{"formula": "W3NbC4", "sg": "Amm2", "xc": "HSE12s+SOC", "average DOS within approximately ±0.2 eV of the Fermi level [states/eV per atom]": 0.339}
{"formula": "3R-tantalum disulphide", "sg": "R3m", "case": "(0001) biaxial strain, ε = +2%", "xc": "HSE06+D3(BJ)", "lowest zone-center optical phonon frequency (negative if imaginary) [cm-1]": 239.2}
{"formula": "As6BGaIn4", "sg": "Cm", "xc": "HSE06", "computed band-gap energy [eV]": 0.24}
{"formula": "MnMoTi", "sg": "Imma", "xc": "PET-OMat-S (machine-learned potential)", "mean atomic volume [Å3/atom]": 14.8}